* CsCl-type LiAg (space group #221), after r2SCAN structural relaxation: r2SCAN with spin–orbit coupling + Boltzmann transport with a constant mean free path (remark: not checked against measurements) transverse orbital magnetoresistance Δρ/ρ at Bλ = 100 T nm (averaged over three axes) 0.73 %, transverse orbital magnetoresistance Δρ/ρ at Bλ = 1000 T nm (averaged over three axes) 25 %, longitudinal orbital MR (three-axis average, field × mean free path = 100 T nm) 0.086 %, longitudinal orbital MR (three-axis average, field × mean free path = 1000 T nm) 1.2 %
* lutetium monosilicide (LuSi) (space group #63), at the r2SCAN equilibrium geometry, lattice constants ordered c < a < b: LAK + Boltzmann transport with a constant mean free path (remark: not checked against measurements) transverse orbital magnetoresistance Δρ/ρ at Bλ = 100 T nm (averaged over three axes) 0.61 %, transverse orbital magnetoresistance Δρ/ρ at Bλ = 1000 T nm (averaged over three axes) 29 %, longitudinal orbital MR (three-axis average, field × mean free path = 100 T nm) 0.32 %, longitudinal orbital MR (three-axis average, field × mean free path = 1000 T nm) 15 %
* maslovite (BiPtTe), after r2SCAN structural relaxation: PBEsol + Boltzmann transport with a constant mean free path (remark: not checked against measurements; without dispersion, so weakly bound layers or chains may lie too far apart) transverse orbital magnetoresistance Δρ/ρ at Bλ = 100 T nm (averaged over three axes) 1.5 %, transverse orbital magnetoresistance Δρ/ρ at Bλ = 1000 T nm (averaged over three axes) 47 %, longitudinal orbital MR (three-axis average, field × mean free path = 100 T nm) 0.76 %, longitudinal orbital MR (three-axis average, field × mean free path = 1000 T nm) 28 %
* Ca3Tl5 (space group #63), r2SCAN-relaxed structure, b < a < c: HSE06 + Boltzmann transport with a constant mean free path (remark: not checked against measurements) transverse orbital magnetoresistance Δρ/ρ at Bλ = 100 T nm (averaged over three axes) 4.5 %, transverse orbital magnetoresistance Δρ/ρ at Bλ = 1000 T nm (averaged over three axes) 77 %, longitudinal orbital MR (three-axis average, field × mean free path = 100 T nm) 2.2 %, longitudinal orbital MR (three-axis average, field × mean free path = 1000 T nm) 28 %
* BaRhGe3 (space group #107), after r2SCAN structural relaxation: r2SCAN with spin–orbit coupling + Boltzmann transport with a constant mean free path (remark: not checked against measurements) transverse orbital magnetoresistance Δρ/ρ at Bλ = 100 T nm (averaged over three axes) 1.1 %, transverse orbital magnetoresistance Δρ/ρ at Bλ = 1000 T nm (averaged over three axes) 28 %, longitudinal orbital MR (three-axis average, field × mean free path = 100 T nm) 0.47 %, longitudinal orbital MR (three-axis average, field × mean free path = 1000 T nm) 12 %
* α-La3Al11, r²SCAN geometry, a < b < c setting: r2SCAN + Boltzmann transport with a constant mean free path (remark: not checked against measurements) transverse orbital magnetoresistance Δρ/ρ at Bλ = 100 T nm (averaged over three axes) 6.7 %, transverse orbital magnetoresistance Δρ/ρ at Bλ = 1000 T nm (averaged over three axes) 110 %, longitudinal orbital MR (three-axis average, field × mean free path = 100 T nm) 3.7 %, longitudinal orbital MR (three-axis average, field × mean free path = 1000 T nm) 39 %
* ZrSi2-type LuGe2, at the r2SCAN equilibrium geometry, lattice constants ordered c < a < b: r2SCAN + Boltzmann transport with a constant mean free path (remark: not checked against measurements) transverse orbital magnetoresistance Δρ/ρ at Bλ = 100 T nm (averaged over three axes) 2.0 %, transverse orbital magnetoresistance Δρ/ρ at Bλ = 1000 T nm (averaged over three axes) 47 %, longitudinal orbital MR (three-axis average, field × mean free path = 100 T nm) 0.94 %, longitudinal orbital MR (three-axis average, field × mean free path = 1000 T nm) 20 %
* L10 NbIr, after r2SCAN structural relaxation: PBEsol + Boltzmann transport with a constant mean free path (remark: not checked against measurements; the lattice has imaginary phonons at 295 K in one or more functionals) transverse orbital magnetoresistance Δρ/ρ at Bλ = 100 T nm (averaged over three axes) 0.42 %, transverse orbital magnetoresistance Δρ/ρ at Bλ = 1000 T nm (averaged over three axes) 14 %, longitudinal orbital MR (three-axis average, field × mean free path = 100 T nm) 0.17 %, longitudinal orbital MR (three-axis average, field × mean free path = 1000 T nm) 6.2 %
* Li2CdSn (space group #225), after r2SCAN structural relaxation: LAK + Boltzmann transport with a constant mean free path (remark: not checked against measurements; the lattice has imaginary phonons at 295 K in one or more functionals) transverse orbital magnetoresistance Δρ/ρ at Bλ = 100 T nm (averaged over three axes) 1.6 %, transverse orbital magnetoresistance Δρ/ρ at Bλ = 1000 T nm (averaged over three axes) 38 %, longitudinal orbital MR (three-axis average, field × mean free path = 100 T nm) 1.2 %, longitudinal orbital MR (three-axis average, field × mean free path = 1000 T nm) 15 %
* CaCuIn2 (space group #63), r²SCAN meta-GGA geometry, axes labelled b, c, a from longest to shortest: PBEsol + Boltzmann transport with a constant mean free path (remark: not checked against measurements) transverse orbital magnetoresistance Δρ/ρ at Bλ = 100 T nm (averaged over three axes) 1.7 %, transverse orbital magnetoresistance Δρ/ρ at Bλ = 1000 T nm (averaged over three axes) 36 %, longitudinal orbital MR (three-axis average, field × mean free path = 100 T nm) 0.64 %, longitudinal orbital MR (three-axis average, field × mean free path = 1000 T nm) 12 %
* BaNiSn3 (space group #107), after r2SCAN structural relaxation: LAK + Boltzmann transport with a constant mean free path (remark: not checked against measurements) transverse orbital magnetoresistance Δρ/ρ at Bλ = 100 T nm (averaged over three axes) 2.1 %, transverse orbital magnetoresistance Δρ/ρ at Bλ = 1000 T nm (averaged over three axes) 46 %, longitudinal orbital MR (three-axis average, field × mean free path = 100 T nm) 1.3 %, longitudinal orbital MR (three-axis average, field × mean free path = 1000 T nm) 20 %
* ZrPtAl (space group #190), after r2SCAN structural relaxation: r2SCAN + Boltzmann transport with a constant mean free path (remark: not checked against measurements) transverse orbital magnetoresistance Δρ/ρ at Bλ = 100 T nm (averaged over three axes) 2.1 %, transverse orbital magnetoresistance Δρ/ρ at Bλ = 1000 T nm (averaged over three axes) 68 %, longitudinal orbital MR (three-axis average, field × mean free path = 100 T nm) 1.0 %, longitudinal orbital MR (three-axis average, field × mean free path = 1000 T nm) 22 %
* zirconium monochloride (ZrCl) (space group #166), after r2SCAN structural relaxation: LAK + Boltzmann transport with a constant mean free path (remark: not checked against measurements; without dispersion, so weakly bound layers or chains may lie too far apart; the lattice has imaginary phonons at 295 K in one or more functionals) transverse orbital magnetoresistance Δρ/ρ at Bλ = 100 T nm (averaged over three axes) 1.5 %, transverse orbital magnetoresistance Δρ/ρ at Bλ = 1000 T nm (averaged over three axes) 83 %, longitudinal orbital MR (three-axis average, field × mean free path = 100 T nm) 0.30 %, longitudinal orbital MR (three-axis average, field × mean free path = 1000 T nm) 2.2 %
* Pt2ZrIn (space group #225), after r2SCAN structural relaxation: LAK + Boltzmann transport with a constant mean free path (remark: not checked against measurements; the lattice has imaginary phonons at 295 K in one or more functionals) transverse orbital magnetoresistance Δρ/ρ at Bλ = 100 T nm (averaged over three axes) 1.5 %, transverse orbital magnetoresistance Δρ/ρ at Bλ = 1000 T nm (averaged over three axes) 46 %, longitudinal orbital MR (three-axis average, field × mean free path = 100 T nm) 0.92 %, longitudinal orbital MR (three-axis average, field × mean free path = 1000 T nm) 18 %
* cubic CsAuCl3, after r2SCAN structural relaxation: LAK + Boltzmann transport with a constant mean free path (remark: not checked against measurements; without dispersion, so weakly bound layers or chains may lie too far apart) transverse orbital magnetoresistance Δρ/ρ at Bλ = 100 T nm (averaged over three axes) 0.47 %, transverse orbital magnetoresistance Δρ/ρ at Bλ = 1000 T nm (averaged over three axes) 21 %, longitudinal orbital MR (three-axis average, field × mean free path = 100 T nm) 0.17 %, longitudinal orbital MR (three-axis average, field × mean free path = 1000 T nm) 2.9 %
* Mg4Rh7As6 (space group Im-3m), r2SCAN structure: r2SCAN with spin–orbit coupling + Boltzmann transport with a constant mean free path (remark: not checked against measurements) transverse orbital magnetoresistance Δρ/ρ at Bλ = 100 T nm (averaged over three axes) 2.6 %, transverse orbital magnetoresistance Δρ/ρ at Bλ = 1000 T nm (averaged over three axes) 53 %, longitudinal orbital MR (three-axis average, field × mean free path = 100 T nm) 1.0 %, longitudinal orbital MR (three-axis average, field × mean free path = 1000 T nm) 20 %
* Ag3Sb (space group #59), r²SCAN meta-GGA geometry, axes labelled b, c, a from longest to shortest: r2SCAN with spin–orbit coupling + Boltzmann transport with a constant mean free path (remark: not checked against measurements) transverse orbital magnetoresistance Δρ/ρ at Bλ = 100 T nm (averaged over three axes) 3.5 %, transverse orbital magnetoresistance Δρ/ρ at Bλ = 1000 T nm (averaged over three axes) 92 %, longitudinal orbital MR (three-axis average, field × mean free path = 100 T nm) 1.3 %, longitudinal orbital MR (three-axis average, field × mean free path = 1000 T nm) 23 %
* SrNi5P3 (space group #63), r²SCAN meta-GGA geometry, axes labelled b, c, a from longest to shortest: r2SCAN with spin–orbit coupling + Boltzmann transport with a constant mean free path (remark: not checked against measurements) transverse orbital magnetoresistance Δρ/ρ at Bλ = 100 T nm (averaged over three axes) 2.4 %, transverse orbital magnetoresistance Δρ/ρ at Bλ = 1000 T nm (averaged over three axes) 61 %, longitudinal orbital MR (three-axis average, field × mean free path = 100 T nm) 1.0 %, longitudinal orbital MR (three-axis average, field × mean free path = 1000 T nm) 15 %
* Al5W (space group #182), after r2SCAN structural relaxation: LAK + Boltzmann transport with a constant mean free path (remark: not checked against measurements) transverse orbital magnetoresistance Δρ/ρ at Bλ = 100 T nm (averaged over three axes) 0.64 %, transverse orbital magnetoresistance Δρ/ρ at Bλ = 1000 T nm (averaged over three axes) 22 %, longitudinal orbital MR (three-axis average, field × mean free path = 100 T nm) 0.16 %, longitudinal orbital MR (three-axis average, field × mean free path = 1000 T nm) 6.2 %
* Au3In (space group Pmmn), r2SCAN structure, axes a < c < b: PBEsol + Boltzmann transport with a constant mean free path (remark: not checked against measurements) transverse orbital magnetoresistance Δρ/ρ at Bλ = 100 T nm (averaged over three axes) 2.7 %, transverse orbital magnetoresistance Δρ/ρ at Bλ = 1000 T nm (averaged over three axes) 50 %, longitudinal orbital MR (three-axis average, field × mean free path = 100 T nm) 1.3 %, longitudinal orbital MR (three-axis average, field × mean free path = 1000 T nm) 21 %
* La3HfBi5 (space group #193), after r2SCAN structural relaxation: r2SCAN with spin–orbit coupling + Boltzmann transport with a constant mean free path (remark: not checked against measurements; without dispersion, so weakly bound layers or chains may lie too far apart) transverse orbital magnetoresistance Δρ/ρ at Bλ = 100 T nm (averaged over three axes) 1.0 %, transverse orbital magnetoresistance Δρ/ρ at Bλ = 1000 T nm (averaged over three axes) 27 %, longitudinal orbital MR (three-axis average, field × mean free path = 100 T nm) 0.52 %, longitudinal orbital MR (three-axis average, field × mean free path = 1000 T nm) 8.5 %
* L21 ScPd2Ga, after r2SCAN structural relaxation: PBEsol + Boltzmann transport with a constant mean free path (remark: not checked against measurements; the lattice has imaginary phonons at 295 K in one or more functionals) transverse orbital magnetoresistance Δρ/ρ at Bλ = 100 T nm (averaged over three axes) 0.94 %, transverse orbital magnetoresistance Δρ/ρ at Bλ = 1000 T nm (averaged over three axes) 28 %, longitudinal orbital MR (three-axis average, field × mean free path = 100 T nm) 0.32 %, longitudinal orbital MR (three-axis average, field × mean free path = 1000 T nm) 8.2 %
* Laves phase RbBi2, after r2SCAN structural relaxation: r2SCAN + Boltzmann transport with a constant mean free path (remark: not checked against measurements; without dispersion, so weakly bound layers or chains may lie too far apart) transverse orbital magnetoresistance Δρ/ρ at Bλ = 100 T nm (averaged over three axes) 3.6 %, transverse orbital magnetoresistance Δρ/ρ at Bλ = 1000 T nm (averaged over three axes) 80 %, longitudinal orbital MR (three-axis average, field × mean free path = 100 T nm) 2.4 %, longitudinal orbital MR (three-axis average, field × mean free path = 1000 T nm) 46 %
* Bi2Ta3S6 (space group #193), after r2SCAN structural relaxation: PBEsol + Boltzmann transport with a constant mean free path (remark: not checked against measurements) transverse orbital magnetoresistance Δρ/ρ at Bλ = 100 T nm (averaged over three axes) 1.6 %, transverse orbital magnetoresistance Δρ/ρ at Bλ = 1000 T nm (averaged over three axes) 26 %, longitudinal orbital MR (three-axis average, field × mean free path = 100 T nm) 0.17 %, longitudinal orbital MR (three-axis average, field × mean free path = 1000 T nm) 2.6 %
* LaNiIn4 (space group #63), r²SCAN meta-GGA geometry, axes labelled b, c, a from longest to shortest: HSE06 + Boltzmann transport with a constant mean free path (remark: not checked against measurements) transverse orbital magnetoresistance Δρ/ρ at Bλ = 100 T nm (averaged over three axes) 3.2 %, transverse orbital magnetoresistance Δρ/ρ at Bλ = 1000 T nm (averaged over three axes) 62 %, longitudinal orbital MR (three-axis average, field × mean free path = 100 T nm) 1.6 %, longitudinal orbital MR (three-axis average, field × mean free path = 1000 T nm) 23 %
* Sr2Cu6P5 (space group #139), after r2SCAN structural relaxation: r2SCAN + Boltzmann transport with a constant mean free path (remark: not checked against measurements) transverse orbital magnetoresistance Δρ/ρ at Bλ = 100 T nm (averaged over three axes) 4.0 %, transverse orbital magnetoresistance Δρ/ρ at Bλ = 1000 T nm (averaged over three axes) 87 %, longitudinal orbital MR (three-axis average, field × mean free path = 100 T nm) 0.93 %, longitudinal orbital MR (three-axis average, field × mean free path = 1000 T nm) 14 %
* Mo3NiB3 (space group #63), r²SCAN geometry, a < b < c setting: r2SCAN + Boltzmann transport with a constant mean free path (remark: not checked against measurements) transverse orbital magnetoresistance Δρ/ρ at Bλ = 100 T nm (averaged over three axes) 2.2 %, transverse orbital magnetoresistance Δρ/ρ at Bλ = 1000 T nm (averaged over three axes) 43 %, longitudinal orbital MR (three-axis average, field × mean free path = 100 T nm) 0.98 %, longitudinal orbital MR (three-axis average, field × mean free path = 1000 T nm) 18 %
* hexagonal BaZrSe3 (space group P63/mmc), r2SCAN structure: r2SCAN + Boltzmann transport with a constant mean free path (remark: not checked against measurements; without dispersion, so weakly bound layers or chains may lie too far apart; its Fermi surface is small, so slight doping could change this greatly; it has a gap, or nearly one, in some functional, so may be no metal) transverse orbital magnetoresistance Δρ/ρ at Bλ = 100 T nm (averaged over three axes) 4.8 %, transverse orbital magnetoresistance Δρ/ρ at Bλ = 1000 T nm (averaged over three axes) 260 %, longitudinal orbital MR (three-axis average, field × mean free path = 100 T nm) 0.44 %, longitudinal orbital MR (three-axis average, field × mean free path = 1000 T nm) 2.1 %
* MoSi2-type Au2Al (space group #139), after r2SCAN structural relaxation: PBEsol + Boltzmann transport with a constant mean free path (remark: not checked against measurements; the lattice has imaginary phonons at 295 K in one or more functionals) transverse orbital magnetoresistance Δρ/ρ at Bλ = 100 T nm (averaged over three axes) 0.53 %, transverse orbital magnetoresistance Δρ/ρ at Bλ = 1000 T nm (averaged over three axes) 23 %, longitudinal orbital MR (three-axis average, field × mean free path = 100 T nm) 0.33 %, longitudinal orbital MR (three-axis average, field × mean free path = 1000 T nm) 15 %
* rock-salt hafnium monocarbide (space group #225), after r2SCAN structural relaxation: r2SCAN + Boltzmann transport with a constant mean free path (remark: not checked against measurements) transverse orbital magnetoresistance Δρ/ρ at Bλ = 100 T nm (averaged over three axes) 1.3 %, transverse orbital magnetoresistance Δρ/ρ at Bλ = 1000 T nm (averaged over three axes) 57 %, longitudinal orbital MR (three-axis average, field × mean free path = 100 T nm) 0.10 %, longitudinal orbital MR (three-axis average, field × mean free path = 1000 T nm) 2.0 %
* AuCd-type MoPt, r2SCAN-relaxed structure, b < a < c: PBEsol + Boltzmann transport with a constant mean free path (remark: not checked against measurements) transverse orbital magnetoresistance Δρ/ρ at Bλ = 100 T nm (averaged over three axes) 0.78 %, transverse orbital magnetoresistance Δρ/ρ at Bλ = 1000 T nm (averaged over three axes) 26 %, longitudinal orbital MR (three-axis average, field × mean free path = 100 T nm) 0.27 %, longitudinal orbital MR (three-axis average, field × mean free path = 1000 T nm) 5.9 %
* LaIrSi (space group #198), after r2SCAN structural relaxation: HSE06 + Boltzmann transport with a constant mean free path (remark: not checked against measurements) transverse orbital magnetoresistance Δρ/ρ at Bλ = 100 T nm (averaged over three axes) 0.77 %, transverse orbital magnetoresistance Δρ/ρ at Bλ = 1000 T nm (averaged over three axes) 37 %, longitudinal orbital MR (three-axis average, field × mean free path = 100 T nm) 0.35 %, longitudinal orbital MR (three-axis average, field × mean free path = 1000 T nm) 8.5 %